Simulation summary

optB88-vdW//rev-vdW-DF2 gives the reaction Ru(Me-amd)2(CO)2(g) + Al(CH3)3(g) → RuAl(s) + 7/2 C2H4(g) + 4 HCN(g) + 2 CO(g) + 9/2 H2(g) (Me-amd: N,N'-dimethylacetamidinate) (remark: this method missed its lab check, putting depositions too far uphill) an electronic reaction energy ΔE_r of 9.96 eV, a Gibbs free energy change at 200 °C for gaseous reactants and products each at 1 bar of 0.68 eV, a Gibbs free energy change at 300 °C for gaseous reactants and products each at 1 bar of -0.94 eV and a Gibbs free energy change at 400 °C for gaseous reactants and products each at 1 bar of -2.56 eV.

rev-vdW-DF2 gives the reaction Co(acac)2(g) + (CH3)3CNH2(g) → Co(s) + 2 OCHCHCO(g) + CHCNH2(g) + 3 C2H6(g) (acac: acetylacetonate) (remark: this method missed its lab check, putting depositions too far uphill) an electronic reaction energy ΔE_r of 5.23 eV, a Gibbs free energy change at 200 °C for gaseous reactants and products each at 1 bar of 1.53 eV, a Gibbs free energy change at 300 °C for gaseous reactants and products each at 1 bar of 0.84 eV and a Gibbs free energy change at 400 °C for gaseous reactants and products each at 1 bar of 0.16 eV.

r²SCAN+rVV10//rev-vdW-DF2 predicts that the reaction Ru(acac)3(g) + 2 CH3OH(g) → Ru(s) + Hacac(g) + 9/2 CH3CHO(g) + 3/2 CH2CO(g) (Hacac: acetylacetone (enol), acac: acetylacetonate) (remark: this method missed its lab check, putting depositions too far uphill) has an electronic reaction energy ΔE_r of 3.90 eV, a Gibbs free energy change at 200 °C for gaseous reactants and products each at 1 bar of -0.08 eV, a Gibbs free energy change at 300 °C for gaseous reactants and products each at 1 bar of -0.80 eV and a Gibbs free energy change at 400 °C for gaseous reactants and products each at 1 bar of -1.51 eV.

r²SCAN+rVV10//rev-vdW-DF2 gives the reaction W(CH3)6(g) + 6 H2O2(g) → W(s) + 6 CO2(g) + 15 H2(g) (remark: this method missed its lab check, putting depositions too far uphill) an electronic reaction energy ΔE_r of -15.33 eV, a Gibbs free energy change at 200 °C for gaseous reactants and products each at 1 bar of -25.61 eV, a Gibbs free energy change at 300 °C for gaseous reactants and products each at 1 bar of -27.21 eV and a Gibbs free energy change at 400 °C for gaseous reactants and products each at 1 bar of -28.82 eV.

r²SCAN+rVV10//rev-vdW-DF2 gives the reaction MoOCl4(g) + 4/3 Al(CH3)3(g) → Mo(s) + 4/3 AlCl3(g) + CO(g) + 3/2 H2(g) + 3 CH3(g) (remark: this method missed its lab check, putting depositions too far uphill) an electronic reaction energy ΔE_r of 3.72 eV, a Gibbs free energy change at 200 °C for gaseous reactants and products each at 1 bar of 0.38 eV, a Gibbs free energy change at 300 °C for gaseous reactants and products each at 1 bar of -0.20 eV and a Gibbs free energy change at 400 °C for gaseous reactants and products each at 1 bar of -0.78 eV.

rev-vdW-DF2 predicts that the reaction TiI4(g) + Si3H8(g) → TiSi2(s) + SiI4(g) + 4 H2(g) (remark: this method missed its lab check, putting depositions too far uphill) has an electronic reaction energy ΔE_r of -0.42 eV, a Gibbs free energy change at 200 °C for gaseous reactants and products each at 1 bar of -1.80 eV, a Gibbs free energy change at 300 °C for gaseous reactants and products each at 1 bar of -2.05 eV and a Gibbs free energy change at 400 °C for gaseous reactants and products each at 1 bar of -2.31 eV.

rev-vdW-DF2 predicts that the reaction Ni(Me-amd)2(g) + 7/2 CH3OH(g) → Ni(s) + 7/2 CO(g) + 2 N2(g) + 8 CH4(g) (Me-amd: N,N'-dimethylacetamidinate) (remark: this method missed its lab check, putting depositions too far uphill) has an electronic reaction energy ΔE_r of -1.54 eV, a Gibbs free energy change at 200 °C for gaseous reactants and products each at 1 bar of -8.23 eV, a Gibbs free energy change at 300 °C for gaseous reactants and products each at 1 bar of -9.44 eV and a Gibbs free energy change at 400 °C for gaseous reactants and products each at 1 bar of -10.63 eV.

r²SCAN+rVV10//rev-vdW-DF2 gives the reaction 5/2 [Al(N(CH3)2)3]2(g) + ZrCpCl3(g) → ZrAl3(s) + AlCp(g) + AlCl3(g) + 15 CH3NCH2(g) + 15/2 H2(g) (remark: this method missed its lab check, putting depositions too far uphill) an electronic reaction energy ΔE_r of 30.75 eV, a Gibbs free energy change at 200 °C for gaseous reactants and products each at 1 bar of 12.23 eV, a Gibbs free energy change at 300 °C for gaseous reactants and products each at 1 bar of 8.98 eV and a Gibbs free energy change at 400 °C for gaseous reactants and products each at 1 bar of 5.72 eV.